Simulation summary

In3GaAl2N6 (Cm), +2% biaxial strain in the (100) plane, other dimensions held by PBE+D3 → theoretical electronic band gap 0.7 eV
Tl2SbBi (P4/mmm), +2% uniaxial strain along [001] by DFT-PBEsol → ⟨ε⊥⟩ -0.661 %
tetragonal tungsten disilicide, -3.6% uniaxial strain along [001] by DFT (LDA) → DOS near EF (about ±0.2 eV) 0.078 states/eV per atom, energy relative to the unstrained structure 31.86 meV/atom, axial stress under uniaxial loading (tensile positive) -22.36 GPa
BaSr2Sn3O6 (C2) by revPBE → atomic volume 20 Å³/atom